compound	symmetry	system	functional	remark	result
HfTiV4Mo2N4	Pmn21	2 + 2 superlattice	PET-OMAD-S (machine-learned potential)	-	atomic volume 12 Å³ per atom
Ta2Zr2SeSTe6	P3m1	m/n superlattice, m = 2, n = 2	OFR2	-	theoretical band gap E_g 0.0 eV
HfSeTe	P-3m1	-	BEEF-vdW	-	theoretical band gap E_g 0.0 eV
Mo2AsP	Pmm2	m/n superlattice, m = 3, n = 3	DFT-PBEsol	-	formation energy per atom -0.5 eV/atom
CoIrGe	P4/nmm	-	WC	-	near-Fermi-level density of states (DOS, window half-width ≈ 0.4 eV) 1.085 states/eV per atom; DOS spin polarization near E_F -39.02 %; highest spin moment of any atom 1.068 μ_B
TiGaRuIr	F-43m	1 + 1 superlattice	SevenNet-l3i5 (machine-learned potential)	-	shear modulus (VRH average) 40.35 GPa; Young's modulus E in the Hill approximation 114.5 GPa; highest zone-center phonon frequency of the computed cell 182.6 1/cm; Poisson's ratio (Voigt–Reuss–Hill average) 0.418; polycrystalline longitudinal sound velocity 4.922 km/s; S-wave velocity of the polycrystalline material 1.843 km/s
Ru3Ir3Nb2	P-6m2	m/n superlattice, m = 1, n = 1	DFT-HSE06	-	near-Fermi-level density of states (DOS, window half-width ≈ 0.4 eV) 0.656 states/eV per atom
IrCoW2	Pmma	m/n superlattice, m = 2, n = 2	DFT-r2SCAN	-	atomic volume 14 Å³ per atom
CdMnSe2	P-6m2	m/n superlattice, m = 2, n = 2	DFT-PBEsol	not the ground state	formation energy per atom -0.3 eV/atom
Cu5In	P-3m1	-	DFT-r2SCAN	-	lattice parameter a 2.752 Å; unit cell dimension c 12.46 Å; density ρ 8.790 g cm⁻³; average distance from each atom to its closest neighbor 2.545 Å; average bond length from Cu to its 12 closest atoms 2.662 Å
Ca6SiGeO2	P4/mmm	2 + 2 superlattice	SevenNet-0+D3(BJ) (machine-learned potential)	-	atomic volume 20 Å³ per atom
Zn4Cu2La2SiGe	Pmm2	m/n superlattice, m = 1, n = 1	PET-OMat-S (machine-learned potential)	-	atomic volume 19 Å³ per atom
In2NaKAs2	P2_1/m	m/n superlattice, m = 2, n = 2	DFT-r2SCAN	doubtful	hole eff. mass (directional harmonic avg.) 0.838 m_0
nickel dioxide	-	atomically thin sheet, bilayer, parallel stacking, O over Ni	rVV10	-	theoretical band gap E_g 1.0 eV
La2Ni2SnSiN2	P21/m	2 + 2 superlattice	DFT-HSE06	-	atomic volume 17 Å³ per atom
Si4N4SO	Cm	-	SevenNet-l3i5 (machine-learned potential)	-	Debye temperature from elastic constants 767.9 K
CoW4	I4/m	-	PET-OMat-S (machine-learned potential)	-	formation energy per atom 0.2 eV/atom
SnAg2P2	P-3m1	-	DFT-PBEsol	-	near-Fermi-level density of states (DOS, window half-width ≈ 0.4 eV) 0.410 states/eV per atom
Ta2Nb2Mn3Fe	Pmm2	2 + 2 superlattice	DFT-r2SCAN	-	net spin moment 0.1 μB per atom
SnNi2Te2	-	atomically thin sheet, 180°-twisted bilayer, Te-on-Te stacking	TM	-	near-Fermi-level density of states (DOS, window half-width ≈ 0.2 eV) 0.623 states/eV per atom
Ir4WV	P2/m	m/n superlattice, m = 1, n = 1	DFT-r2SCAN	-	atomic volume 14 Å³ per atom
Bi2InAu3	I4/mmm	-	DFT-r2SCAN	-	theoretical band gap E_g 0.0 eV
AgRhW2	P4/mmm	-	DFT-r2SCAN	-	near-Fermi-level density of states (DOS, window half-width ≈ 0.4 eV) 0.796 states/eV per atom
LaCoNi	Imma	-	DFT-r2SCAN	-	near-Fermi-level density of states (DOS, window half-width ≈ 0.4 eV) 0.849 states/eV per atom; DOS spin polarization near E_F -17.68 %; highest spin moment of any atom 1.227 μ_B
marcasite-type ruthenium dinitride	-	-	DFT-r2SCAN	-	atomic volume 9 Å³ per atom
ferrous chloride	-	atomically thin sheet, bilayer, parallel stacking, Cl above subsurface Cl	DFT (LDA)	-	near-Fermi-level density of states (DOS, window half-width ≈ 0.2 eV) 0.897 states/eV per atom; DOS spin polarization near E_F -100 %; highest spin moment of any atom 3.539 μ_B
RuMnAs4	P2/m	-	PBEsol+SOC	-	net spin moment 0.3 μB per atom
Ni2PdFe	P4/mmm	-	MS1	-	formation energy per atom -0.1 eV/atom
Ir3Co3Sc2B4	P6/mmm	m/n superlattice, m = 2, n = 2	mBEEF	doubtful: it includes the strain energy of another functional's geometry	formation energy per atom -0.5 eV/atom
InMg2Pt3	P4/mmm	-	rev-vdW-DF2	doubtful: it includes the strain energy of another functional's geometry	formation energy per atom -0.7 eV/atom
NiRh2ScC	P4/mmm	-	SevenNet-0 (machine-learned potential)	-	formation energy per atom -0.5 eV/atom
PdCuSe4	P2/m	-	rSCAN	-	near-Fermi-level density of states (DOS, window half-width ≈ 0.4 eV) 0.422 states/eV per atom